DFT results

With r²SCAN+rVV10, we obtain for a single Cu adatom at a B step (with a triangular microfacet) of Au(111) a distance to the nearest Au atom (at the step's foot) of 2.46 Å, a Bader charge (at the step's foot) of 0.35 e and a magnitude of its Hirshfeld spin moment (at the step's foot) of 0.00 μB. Calculations on a single W adatom on Au(1 ML, pseudomorphic)/Ru(0001) with r²SCAN+rVV10 (remark: the adatom is metastable, as it's lower once it enters or rearranges the surface; functionals disagree on its spin; the added element's arrangement is assumed) yield a distance to the nearest Au atom (at its lowest site) of 2.70 Å, a height above the clean surface's outermost atom (at its lowest site) of 2.21 Å, a Bader charge (at its lowest site) of 0.68 e and a magnitude of its Hirshfeld spin moment (at its lowest site) of 3.59 μB.